First-principles data

crystal	system	theory	remark	relaxed depth of the retained Cl below the topmost host atom (negative if above) [Å]	number of ruptured slab bonds left unhealed between the remaining atoms after relaxation	number of bonds created between the surviving slab atoms after relaxation
Si(100)-(2×1) with F-saturated dimers (1 F on each dimer Si)	one impact of a neutral 25 eV Cl atom, normal incidence, impact parameter 1.31 Å to Si (2.5 Å below the top) and 0.63 Å to another Si (3.9 Å below the top), slab at 0 K	r2SCAN molecular dynamics	not checked against measurements; not converged with the k-mesh; one trajectory, not a mean	2.7	2	2